Task: estimate the HSE06+BSE result for ScZrTaO6 (space group P4_2nm, no. 102).
Answer: binding energy of the lowest direct exciton 0.459 eV and refractive index at 589 nm with excitons 2.284

Task: estimate the LDA result for RuCoNiAl3 (space group P4mm) (+2% biaxial strain in the (110) plane).
Answer: density of states within about 0.2 eV of the Fermi level 0.414 states/eV per atom

Task: estimate the r2SCAN+D3(BJ) result for BiInSb2S6 (space group Cm, no. 8) (pressure: 2 GPa).
Answer: lattice constant a 18.01 Å, lattice constant b 3.852 Å, lattice constant c 6.759 Å, density 5.421 g/cm³, mean distance to the nearest neighbour 2.607 Å and shortest distance from S to its first shell of neighbours 2.492 Å

Q: What does WC give for TiNb2N (space group P4/nmm)?
A: The theoretical band gap is 0.00 eV.

Task: estimate the PBEsol result for TaPd6Zn (space group P4/mmm, no. 123).
Answer: elastic constant C33 264.6 GPa, elastic constant C44 113.6 GPa, Poisson's ratio (Hill average) 0.320, longitudinal speed of sound in a polycrystal 5.002 km/s, transverse speed of sound in a polycrystal 2.571 km/s and elastic Debye temperature 350.9 K

Task: estimate the PBEsol+D3 result for SbTe2 (space group C2/m, no. 12) (using the AsTe2 cell parameters).
Answer: density of states within about 0.2 eV of the Fermi level 0.449 states/eV per atom

Q: What does PET-OMat-S (machine-learned potential) give for Pd2AgSn2 (space group P-3m1, no. 164)?
A: The elastic constant C44 is 27.34 GPa, the Poisson's ratio (Hill average) is 0.381, the longitudinal speed of sound in a polycrystal is 3.691 km/s, the transverse speed of sound in a polycrystal is 1.620 km/s and the elastic Debye temperature is 199.4 K.

Task: estimate the PBEsol result for Y3InN (space group Pm-3m) (+0.75% biaxial strain in the (001) plane).
Answer: resistivity times mean free path, ρλ (along c) 23.44 10⁻¹⁶ Ω m², energy relative to the unstrained cell 1.627 meV/atom and mean in-plane stress, positive in tension 1.563 GPa

Q: What does LDA give for CuAl (space group P4_2/mmc, no. 131) (remark: doubtful)?
A: The density of states within about 0.2 eV of the Fermi level is 0.251 states/eV per atom.

Q: What does r²SCAN give for BaSr3SnGe3 (space group Pmm2, no. 25)?
A: The volume is 31.6 Å³ per atom.

Task: estimate the HSE06 result for Sc3ZnN (space group Pm-3m, no. 221).
Answer: Poisson's ratio (Hill average) 0.175, longitudinal speed of sound in a polycrystal 7.547 km/s, transverse speed of sound in a polycrystal 4.738 km/s and elastic Debye temperature 604.6 K

Q: What does HSE12s give for BaAu2Sn2 (space group I4/mmm, no. 139) (using the BaAu2Ga2 cell parameters)?
A: The theoretical band gap is 0.00 eV.